With r²SCAN with half a core hole, we obtain for an O atom (neighbours Ga at 1.91 Å (which has 4 O), Zn at 1.94 Å (4 O), Zn at 1.99 Å (3 O), Zn at 2.13 Å (4 O); 2.28 Å from the defect) at an O vacancy (charge +2; the missing O was bonded to 1 Ga and 3 Zn; nearest metals Zn at 2.2 Å, Zn at 2.3 Å, Zn at 2.3 Å, Ga at 2.7 Å and Zn at 3.2 Å) in amorphous In-Ga-Zn oxide (In:Ga:Zn = 1:1:2) (remark: such values missed their lab check; a learned potential made the glass) a defect-induced shift of the same atom's O K-edge onset of -0.26 eV and a shift of the intensity-weighted mean energy of the O K-edge absorption vs. the same atom with the defect absent of -0.35 eV.

Calculations on an As dangling bond (backed by one As, one Ga and one In) near the interface of Al2O3 on As-terminated In0.5Ga0.5As(001) (1.4 Å into the In0.5Ga0.5As from interface 2, the lower As-terminated (001) face of In0.5Ga0.5As against Al2O3, total charge 0, reaction: As-H + H2O → As-OH + H2) with DFT (r2SCAN) (remark: one path at one site in one model; an end point may not be fully relaxed; may include a change elsewhere in the stack; not checked against measurements) yield a final-state energy E_FS measured from the neutral passivated site and gas-phase H2O at infinite separation of 0.44 eV.

Calculations on Tc on Si's site in β-Si3N4 in P63/m (net spin 2 μB at charge -3 and 3 μB at charge -4, in a metastable form at charge -3) with HISS (remark: one charge is never the lowest (negative U); an unsure charge correction) yield a mass-weighted structural difference ΔQ = (Σ m_i ΔR_i²)^½ between charge states -3 and -4 of 4.83 amu^½ Å and a maximum atomic displacement between charge states -3 and -4 of 0.79 Å.

With rev-vdW-DF2, we obtain for the reaction SiH3N(CH3)2* → SiH2N(CH3)2* + H* on Ni/Si-terminated NiSi(111) precovered with 2.6 PF3 per nm² (1.16 nm² cell) (remark: this method missed its lab check on clean surfaces' barriers; the saddle has no imaginary mode on a rigid slab; the layer rearranges into a higher form than its reference, and a lower one may exist) a saddle-point energy with respect to the gaseous reactant of -0.75 eV.

With HSE06 (relaxed in HSE06), we obtain for H_i defect in amorphous In-Sn oxide, cation ratio In:Sn = 5:1 (independent structural model 4 with 155 atoms) (remark: a learned potential made the glass; the activation energy is too high, to judge by measurements on In-Ga-Zn oxides) a long-range diffusion barrier relative to the most stable site, q = +1 of 1.51 eV.

Calculations on wurtzite AlN with Mg on 8.33% of the cation sites and Zr on 8.33% of the cation sites ((0001) film at -2% biaxial strain, one quasi-random Al40Mg4Zr4N48 cell, lowest unconstrained path found for polarization reversal in 48 formula units) with DFT (r2SCAN) (remark: not checked against measurements) yield a polarization reversal barrier of 85.6 meV per formula unit.

Calculations on the gas-phase reaction Ru(EtCp)(dmpd) + Si(NH2)4 → Ru(EtCp)(NH2) + Si(NH2)3(CH(C(CH2)(CH3))2) (second reactant: a molecular model of an amino group; surface modeled: silicon nitride; dmpd: 2,4-dimethylpentadienyl) with PBE0-D3(BJ)//ωB97X-D3(BJ) (remark: not checked against measurements; another of the model's groups binds in the highest saddle, which may lie too low) yield an enthalpy of the singlet transition state for step 1 of 2 relative to the separated reactants at 298 K of 200.8 kJ mol⁻¹.

Calculations on SiHCl2 adsorbed on Co/Si-terminated CoSi(100) precovered with 0.6 iPr-dad per nm² (1.56 nm² cell, iPr-dad: 1,4-diisopropyl-1,4-diazabutadiene) with optB88-vdW//rev-vdW-DF2 (remark: the same calculation in rev-vdW-DF2 missed its lab check on clean surfaces; the clean surface's cell may differ in width) yield an adsorption energy relative to that on the clean surface (positive = destabilized) of -0.15 eV.

With HSE06-D3(BJ)//r²SCAN+rVV10, we obtain for the etch reaction SnF4(s) + 4 HCOOH(g) → Sn(HCOO)4(g) + 4 HF(g) of bulk SnF4 crystal in I4/mmm (remark: only r2SCAN+rVV10 has a lab check's verdict) an overall reaction energy per atom removed of 1.45 eV.

With DFT (PBEsol), we obtain for HfO2 (monoclinic, P21/c) with an overall La cation-site occupancy of 6.25%, a compensating O-site vacancy fraction of 1.56% and dopants filling in sequence consecutive cation planes parallel to the polar phase's ac plane (σ = 0, Hf30La2O63 supercell) (remark: not checked against measurements) an energy above the polar orthorhombic phase (Pca2_1) of -37.4 meV per formula unit.

Calculations on Os on Ge's site in rutile GeO2 in P42/mnm (net spin 2 μB at charge 0 and 1 μB at charge -1) with HSE06 + one-dimensional multiphonon theory (remark: other routes probably dominate; such values missed their lab check badly, and real capture can be far faster) yield an electron capture cross-section σ_n at 300 K via direct multiphonon emission, defect charge q = 0 before capture of 2e-24 cm², an electron capture cross-section σ_n at 150 K via direct multiphonon emission, defect charge q = 0 before capture of 1.3e-24 cm², an electron capture cross-section σ_n at 450 K via direct multiphonon emission, defect charge q = 0 before capture of 4e-24 cm², a C_n (300 K, direct multiphonon capture, defect charge q = 0 before capture) of 4.5e-17 cm³/s and an E_σ for electron capture near 300 K, initial charge state q = 0 of 0.04 eV.

Calculations on W-site La in amorphous WN (site average) with RPBE on r²SCAN geometries (remark: not checked against measurements; a learned potential made the glass; only 1 site gave a value; sites were chosen for an easy hop of the host's atom) yield a binding energy to a neighboring W vacancy (positive = attractive) of 0.01 eV.